Calculated properties

Within DFT-HSE06, rhombohedral Mg1 Pb2 S5 Sn2 in R3m, no. 160 is found to have a formation energy of -0.64 eV/atom.
Within BEEF-vdW, trigonal In2 Mg3 Pd4 in P-3m1, no. 164 is found to have a formation energy of -0.58 eV/atom.
Within r²SCAN-L, BaCaTe2 in P4/mmm is found to have a formation energy of -1.86 eV/atom.
tetragonal Al1 Au2 Ti1 in P4/mmm, no. 123 was studied in optB88-vdW (remark: doubtful: it includes the strain energy of another functional's geometry), where its formation energy equals -0.41 eV/atom.